## In2NbSbO8 (Cm)
r²SCAN+D3(BJ) results
electron effective mass: 0.38 electron masses

## Hf2VRu (P4/mmm)
GGA-PBEsol results
volume: 16.7 Å³ per atom

## HfNbTi2O8 (Cmm2)
PBE+U results
remark: doubtful
density of states within about 0.4 eV of the Fermi level: 0.239 states/eV per atom
spin polarisation near the Fermi level: 56.24 %

## PbGeCSi (R3m)
SevenNet-l3i5 (machine-learned potential) results
shear modulus (Hill average): 18.49 GPa
Young's modulus (Hill average): 51.37 GPa
elastic constant C11: 193.4 GPa
elastic constant C12: 68.88 GPa
elastic constant C13: 34.43 GPa
elastic constant C33: 92.66 GPa